Computed values

* α-Hg2MoO4: r2SCAN meta-GGA formation energy -1.4 eV per atom